We ran HSE06 on a regular Si-Si bond with added H and OH near the interface of Si4O5N2 on Si(001) (1.0 Å into the Si from interface 1) (remark: one site in one model; a lower structure may be missing; not checked against measurements) and found that its passivation reaction energy (negative = exothermic) with H$_2$ and O$_2$ molecules as reservoirs, E$_F$ at mid-gap of Si is -3.14 eV and its passivation reaction energy (negative if exothermic) from H2O (Fermi level at mid-gap of Si) is -0.53 eV.